PBEsol ΔSCF on r2SCAN+rVV10 geometries predicts that an F atom (in F5W; bonded to W) of the adsorbed product of the step WF6 → WF5* + F* on clean Mo(110) surface (surface coverage 0.89 nm⁻²) (remark: its lab check passed, but had no case like this; the product may have lower forms; a charge-transfer final state, so the main line may lie higher) has a F 1s core-level binding energy relative to E$_F$ (calibrated against one experimental peak) of 683.29 eV.

TASK on r2SCAN geometries gives 3C-SiC (F-43m) with Al on 3.7% of the Si sites (1.8×10²¹ cm⁻³) (periodic array of neutral dopants, at the undoped r2SCAN lattice, no spin-orbit coupling) (remark: not checked against measurements) a Fermi level depth below the valence band maximum (undoped host, rigid-band approximation, same hole concentration) of 0.187 eV and a Fermi-level DOS of the undoped crystal in the rigid-band approximation (RBA) at the same hole density p of 1.3e+22 per eV per cm³.

DFT-PBEsol predicts that Al (Fm-3m) (under a constant hydrostatic pressure of 4 GPa) has a lattice parameter a of 3.958 Å. In the lab, Al (fcc, Fm-3m) at ambient pressure shows a = 4.04 Å (298 K).

LAK on r2SCAN geometries predicts that a Zn atom (bonded to 3 O at 1.89 to 1.94 Å) in amorphous In-Zn oxide (In:Zn = 1:3) (defect-free, quenched sample 2) (remark: such values missed their lab check; a learned potential made the glass) has a nuclear quadrupole coupling constant C_Q of ⁶⁷Zn of 46.7 MHz.

r2SCAN + Landauer transport predicts that the Σ51 (551)[1-10] symmetric tilt grain boundary in fcc Ir (remark: this method missed its lab check) has a specific resistance of 0.590 fΩ m², a mean reflection coefficient for electrons of 54.1 % and a ballistic Landauer conductance per unit area of 0.9183 ×10¹⁵ S/m².

DFT-r2SCAN gives an O atom (bonded to 2 In and 2 Zn; 3.12 Å from the defect) at an O vacancy (charge 0; the missing O was bonded to 1 Ga and 2 Zn; nearest metals Ga at 1.6 Å, Zn at 1.7 Å, Zn at 1.7 Å, Zn at 3.0 Å and Zn at 3.2 Å) in amorphous In-Ga-Zn oxide (In:Ga:Zn = 5:1:3) (remark: not checked against measurements; a learned potential made the glass; with the core hole its sign may differ) an initial-state ΔBE(O 1s) vs. the O mean in the defect-free film of 0.16 eV and an initial-state O 1s core-level shift (CLS) from the same atom's binding energy in the pristine structure of -0.09 eV.

DFT-r2SCAN predicts that wurtzite GaN with Sb on 4.17% of the cation sites (stress-free, one quasi-random Ga46Sb2N48 cell, uniform polarization reversal through the layered hexagonal structure) (remark: the same calculation in r2SCAN+rVV10 missed its lab check; real films switch at far lower fields) has a forward-switching intrinsic E$_c$, from the steepest gradient of the energy–polarization path of 38.3 MV/cm and an intrinsic E$_c$ from the steepest slope of the path (backward) of 38.2 MV/cm.

rev-vdW-DF2 predicts that CH3C(CH3)NH adsorbed on Si-terminated hexagonal MoSi2(10-11) has a ΔE$_{ZPE}$,ads of 0.06 eV, a net QTAIM charge on the adsorbate of -1.26 e, a Δφ on adsorption at 1.07 nm² per adsorbate of -0.63 eV and a highest-frequency harmonic mode of the adsorbate of 3316 cm^-1.

transition-state theory on ωB97M(2)//PBE0-D3(BJ) gives the gas-phase reaction SiH3(CH2tBu) → SiH2 + neopentane (remark: not checked against measurements) a log10 of the high-pressure-limit rate constant in s⁻¹ at 200 °C of -18.9, a log10 of the high-pressure-limit rate constant in s⁻¹ at 300 °C of -13.2 and a log10 of the high-pressure-limit rate constant in s⁻¹ at 400 °C of -9.2.

r2SCAN+rVV10 gives Mo(NtBu)2(NMe2)2 adsorbed on TiN(111), with a full layer of O in the places of the next N, and H on one O in three (non-dissociative adsorption, θ = 0.62 nm⁻²) (remark: an idealized termination; at best metastable, as a reacted form is lower in r2SCAN+rVV10) a net atoms-in-molecules (Bader) charge on the adsorbate of 0.02 e and a change in work function on adsorption (ΔΦ) of -0.02 eV.

DFT-HSE06 predicts that the hydrogen interstitial adjacent to an oxygen-for-arsenic substitution (H$_{\mathrm{i}}$–O$_{\mathrm{As}}$) in zinc-blende aluminium arsenide (F$\bar{4}$3m) (ground-state configuration in each charge state) (remark: not checked against measurements) has an ε(+2/0) − E$_{VBM}$ at ΔV/V = -1.5% (hydrostatic) of 0.123 eV, an ε(+2/0) − E$_{VBM}$ at ΔV/V = +1.5% (hydrostatic) of 0.306 eV, an ε(+2/0) − E$_{VBM}$ at -2% (001) biaxial strain, lowest-energy orientation of 0.008 eV, an ε(+2/0) − E$_{VBM}$ at +2% (001) biaxial strain, lowest-energy orientation of 0.220 eV, a Fermi level above E$_V$ at which the stable charge state changes between +2 and 0, for the lowest-energy defect orientation at -1% strain under uniaxial stress along [110] of 0.133 eV and a Fermi level above E$_V$ at which the stable charge state changes between +2 and 0, for the lowest-energy defect orientation at +1% strain under uniaxial stress along [110] of 0.186 eV.

LAK on r2SCAN geometries predicts that an O atom (bonded to 2 In and 1 Zn at 1.94 to 2.20 Å) in amorphous InGaZnO_x (In/Ga/Zn molar ratio 3/1/2) (non-defective cell, melt-quench realization 3) (remark: such values missed their lab check; a learned potential made the glass) has a ¹⁷O C_Q of 3.19 MHz.

DFT-HSE06 gives an antimony-for-gallium substitution (Sb$_{\mathrm{Ga}}$) in 3C-gallium(III) phosphide a maximum stable charge state of 2 e.

RPBE//rev-vdW-DF2 gives the reaction Ru(dmbd)* + O* → Ru(CH3C(CH2)C(CH2)CH2)* + OH* on Ru(10-15) (dmbd: 2,3-dimethylbutadiene) an energy barrier measured from the isolated adsorbed reactants of 1.62 eV.

HSE06 on r2SCAN+rVV10 geometries gives wurtzite GaN containing 8.33 at.% yttrium relative to total cations ((0001)-oriented film at -3% biaxial strain, single Ga$_{44}$Y$_4$N$_{48}$ special quasirandom structure, lowest unconstrained polarization-switching path found for 48 formula units) a calculated VBM–CBM gap (at the transition state) of 3.25 eV.

PBE0-D3(BJ) gives the gas-phase reaction CH3N(CH3)CH2CH2NCH2 → CH3N(CH2)CH3 + CH2NCH2 (remark: not checked against measurements) a molar reaction enthalpy at 298 K of 263.7 kJ/mol and an entropy change on reaction at a temperature of 298 K and a pressure of 1 bar of 184 J/(mol K).

DFT-HSE06 predicts that an O vacancy near the interface of monoclinic ZrO$_2$ with its (001) face on amorphous SiO$_2$ (1.5 Å from interface 1 on the m-ZrO$_2$ side, 3-fold Zr-coordinated site) (remark: one site in one model) has a net spin polarization N↑ − N↓ in charge state -2 of 0.00 μB and a closest Zr–Zr distance across the vacancy at charge -2 of 3.38 Å.

HSE06-D3(BJ)//r2SCAN+rVV10 with a CCSD(T) cluster correction predicts that the etch step (*Si)SiH(OH)2 + H(g) → *Si• + SiH2(OH)2(g) (H• breaking the last Si-Si back bond) on Si(111), with one H on each top Si atom (1.15 nm² cell) (remark: this method missed its lab check on barriers; no saddle was found; semilocal DFT tends to lower or remove radicals' barriers) has an E$_a$,overall (largest rise from any state to a later one, incl. desorption) of 0.30 eV.

r2SCAN+rVV10 gives the reaction Si-O + HF → Si-F + H-O of one molecule with one Si-O bond in a-Zn$_2$SiO$_4$ (at one 1.63 Å bond picked as typical, with the attacked Si bonded to 4 O, and the leaving O to 1 Si and 2 Zn at angles of 122° and 129° to the bond, with the molecule beside it, before it reacts) (remark: a learned potential made the glass; other bonds change too; the molecule is no longer intact at the start) a net atomic charge on the attacked Si (Bader) of 3.24 e, a Bader charge on the leaving O atom of -1.38 e, a Bader charge on the F atom of the molecule of -0.84 e and a Bader effective charge of the H atom that undergoes transfer of 0.63 e.

DFT-PBEsol gives perovskite SrTiO3 with 1 Zr for Ti in 4 formula units ((111) film at +2% biaxial strain, space group P1) (remark: not checked against measurements; for one orientation of the dopants) an E(strained) − E(stress-free) of 43.2 meV per formula unit and an average biaxial stress (+ tensile, − compressive) of 5.5 GPa.

r2SCAN+rVV10 predicts that the CsCl-type NiAl(110) / one sheet of 2H-TaS2 / CsCl-type NiAl(110) junction (bottom-up order, 4:5:4 commensurate surface cells, strain magnitude ≤ 1.4%, twist of 25° then 25° between successive close-packed rows, sheet zigzag rows taken as its close-packed rows) (remark: the same calculation in r2SCAN missed its lab check; an idealized interface) has a work of adhesion (between the 2H-TaS2 and the upper NiAl) of 1.36 J/m².

BEEF-vdW on rescaled rev-vdW-DF2 geometries predicts that an interstitial nitrogen impurity just beneath the (111) face of copper (2.0 N/nm², most stable site at a depth of 2.15–4.3 Å) (remark: the same calculation in rev-vdW-DF2 missed its lab check on pure metals) has an absorption energy of N relative to NH$_3$(g) − 3/2 H$_2$(g) (negative = exothermic) of 2.93 eV and an energy difference ΔE with respect to N at the surface adsorption site of 0.54 eV.

HSE06 on r2SCAN+rVV10 geometries gives an unsupported 6-cation-layer ZrO$_2$ (100) slab cleaved from the monoclinic P21/c phase (double-sided NH$_3$ adsorption, 1 per side per 28 Å² cell) (remark: not checked against measurements; sensitive to the arrangement of H; the k-mesh can miss a band edge) an EA (bulk band edge, mean of both faces) of 1.33 eV.

HSE06 on r2SCAN geometries gives a Zn atom (bonded to 5 O; 2.64 Å from the defect) at interstitial H (charge -1; as a hydroxyl; nearest metals Ga at 2.3 Å, Zn at 2.4 Å, Zn at 2.5 Å, Zn at 2.6 Å and Zn at 2.6 Å) in amorphous InGaZnO_x (In/Ga/Zn molar ratio 1/3/6) (remark: such values missed their lab check; a learned potential made the glass; metals trap two of the electrons, and in HSE06 such forms are almost never as stable as charge +1; includes a lasting rearrangement of the glass; the sign means little, as η is near 1) a nuclear quadrupole coupling constant C_Q of ⁶⁷Zn of -16.4 MHz.